DFT results

ordered In₀.₂₅Ga₀.₇₅Te₀.₂₅Se₀.₇₅ (#1), neutral Se vacancy defect (site 6 of 6), 32-atom supercell, elemental reference states by PET-MAD-S 1.6+D3(BJ) (machine-learned potential) -> formation energy 2.48 eV
ZrTe₂ (zirconium ditelluride) (#164), neutral Zr vacancy defect, supercell of 27 atoms, under zirconium-rich conditions by LDA (remark: doubtful: it includes the strain energy of another functional's geometry) -> formation energy 4.55 eV
stannite Cu2CdSnSe4 (I-42m), neutral Se vacancy, 32-atom cell, from the pure elements by PET-OMat-S (machine-learned potential) -> formation energy 1.44 eV
ScCdInO₄ (#160), neutral Sc on the Cd site, 49-atom supercell, elemental reference states by PBE (remark: doubtful: it includes the strain energy of another functional's geometry) -> formation energy -5.47 eV
In₂GaP₃ (#156), neutral Ga on the P site (next to 1 Ga and 3 In), 24-atom supercell, elemental reference states by PBE+D3(BJ) (remark: doubtful: it includes the strain energy of another functional's geometry) -> formation energy 1.99 eV
Ti₂Ru₃RhAl₂ (#119), neutral Rh vacancy defect, 32-atom supercell, elemental reference states by PET-OMat-S (machine-learned potential) -> formation energy 2.83 eV
Ni₆MnO₈ (#166), neutral Ni vacancy defect (site 2 of 2), 30-atom supercell, elemental reference states by PBE (remark: doubtful) -> formation energy -0.46 eV
Na2LiSbO4 (P-6m2), neutral Na-on-Li antisite, under -1% of biaxial strain in the (0001) plane (on the ordered crystal's own axes), 32-atom cell, from the pure elements by PBE (remark: doubtful: it includes the strain energy of another functional's geometry) -> formation energy 0.92 eV
Sn₅Si (#164), neutral Sn vacancy defect (site 5 of 5), supercell of 36 atoms, under tin-rich conditions by PBEsol (remark: doubtful) -> formation energy 1.31 eV
Ag₂BiO₃ (#7), neutral O interstitial, 24-atom supercell, elemental reference states by revTPSS (remark: doubtful: it includes the strain energy of another functional's geometry) -> formation energy 0.89 eV
Zr₃NbC₄ (#166), neutral C vacancy defect (next to 3 Nb and 3 Zr), 32-atom supercell, elemental reference states by PET-OMAD-S (machine-learned potential) -> formation energy 1.16 eV
ordered Ge₀.₅Si₂.₅N₄ (#166), neutral N vacancy defect (next to 1 Ge and 3 Si), 28-atom supercell, elemental reference states by PBE+D3(BJ) (remark: doubtful: it includes the strain energy of another functional's geometry) -> formation energy 4.60 eV
Mo₃ReS₈ (#44), neutral Re on the Mo site (site 1 of 2), 24-atom supercell, elemental reference states by PBE+D3(BJ) -> formation energy 1.71 eV
TaNbSi2C4 (P3m1), neutral Nb-on-Si antisite (site 1 of 2), 32-atom cell, from the pure elements by MACE-MPA-0 (machine-learned potential) -> formation energy 0.58 eV
Al (Fm-3m), neutral Al vacancy, 36-atom cell, from the pure elements by PBEsol (remark: doubtful) -> formation energy 0.71 eV; vs experimental value: Al (fcc, Fm-3m): vacancy formation energy = 0.66 eV (monovacancy, quenching)
YLuB₄C₄ (#83), neutral C vacancy defect, 40-atom supercell, elemental reference states by SevenNet-l3i5 (machine-learned potential) (remark: doubtful) -> formation energy 1.95 eV
β-silicon nitride, neutral N interstitial, supercell of 28 atoms, under nitrogen-rich conditions by PBE -> formation energy 5.15 eV
ordered Mg₀.₂₅Cd₀.₂₅Zn₀.₅O (#156), neutral Zn vacancy defect (site 1 of 2), 32-atom supercell, elemental reference states by SevenNet-l3i5 (machine-learned potential) -> formation energy 5.36 eV
Nb2CN (Imm2), neutral C interstitial, 32-atom cell, from the pure elements by r²SCAN (remark: doubtful: it includes the strain energy of another functional's geometry) -> formation energy 1.47 eV
CaYPS (Pmmm), neutral Y vacancy, under -1.6% of biaxial strain in the (100) plane (on the ordered crystal's own axes), 32-atom cell, from the pure elements by PET-OMAD-S (machine-learned potential) -> formation energy 7.00 eV
Ga₄Al₃As₇ (#8), neutral Al on the As site (site 3 of 7), 42-atom supercell, elemental reference states by SevenNet-l3i5 (machine-learned potential) -> formation energy 2.36 eV
theta-aluminum oxide (#12), neutral O vacancy defect (site 3 of 3), supercell of 30 atoms, under aluminum-rich conditions by PET-OMat-S (machine-learned potential) -> formation energy 1.72 eV
ordered Al₀.₅Ga₀.₅P (#123), neutral P interstitial, 32-atom supercell, elemental reference states by PBEsol -> formation energy 1.23 eV
In₂AlN₃ (#36), neutral N vacancy defect (next to 2 Al and 2 In), 24-atom supercell, elemental reference states by PBE -> formation energy 2.76 eV
SrCu₂Sb₂ (#129), neutral Sr vacancy defect, 30-atom supercell, elemental reference states by r²SCAN -> formation energy 3.57 eV
Ta₂WNb₃C₃N₃ (#157), neutral N interstitial, 36-atom supercell, elemental reference states by PET-OMat-S (machine-learned potential) -> formation energy 3.67 eV
ordered Cd₀.₅Zn₀.₅Se₀.₂₅Te₀.₇₅ (#25), neutral Zn vacancy defect, 32-atom supercell, elemental reference states by PBE -> formation energy 2.48 eV
MoSSe (#187), neutral Mo on the S site, 24-atom supercell, elemental reference states by rev-vdW-DF2 -> formation energy 5.25 eV
ordered Ga₀.₄Al₀.₆Sb (#8), neutral Sb vacancy defect (site 4 of 5), 30-atom supercell, elemental reference states by r²SCAN (remark: doubtful: it includes the strain energy of another functional's geometry) -> formation energy 4.00 eV
SnGeSiN₄ (#6), neutral Si on the Sn site (site 1 of 2), 28-atom supercell, elemental reference states by PBE (remark: doubtful: it includes the strain energy of another functional's geometry) -> formation energy -4.26 eV
BiSb₃SeTe₅ (#8), neutral Te on the Sb site (site 1 of 3), 30-atom supercell, elemental reference states by PBE+D3(BJ) (remark: doubtful) -> formation energy 0.87 eV
SnW₂MoS₈ (#156), neutral S vacancy defect (site 6 of 8), 36-atom supercell, elemental reference states by PET-MAD-S 1.6 (machine-learned potential) (remark: doubtful: it includes the strain energy of another functional's geometry) -> formation energy 2.96 eV